Computed values

- tetragonal Al₂BiSb [I4̄2d]: r2SCAN meta-GGA calculated least direct gap 1.01 eV
- orthorhombic Pb₂ZnSeF₄ [Pmn2₁]: HSE06 hybrid DFT calculated least direct gap 3.15 eV, calculated band gap with spin-orbit coupling 3.00 eV
- rock-salt strontia: HSEsol calculated least direct gap 4.75 eV, calculated band gap with spin-orbit coupling 4.66 eV, density 5.18 g/cm³, energy above competing phases -803 meV/atom; vs experiment: smallest direct gap 5.79 eV (NaCl structure, 2 K, at X), band gap 5.8 eV, density 5.1 g/cm³ (cubic, 298 K)
- orthorhombic TlAgThS₃ [Cmcm]: r2SCAN meta-GGA calculated least direct gap 2.57 eV, calculated band gap with spin-orbit coupling 2.14 eV
- triclinic LiNd₃CuHf(SO₄)₄(TeO₃)₄ [P1]: r2SCAN+U (remark: 4f levels left out) calculated least direct gap 2.77 eV
- tetragonal Bi₂Be₂SiO₇ [P4̄2₁m]: HSE06 hybrid DFT calculated least direct gap 3.50 eV
- tetragonal Ba₇Ti₄O₁₅ [I4/mmm]: HSE06 hybrid DFT calculated least direct gap 3.32 eV
- monoclinic K₆Tl₃Hg₁₀VS₂₀ [C2]: r2SCAN meta-GGA calculated least direct gap 1.17 eV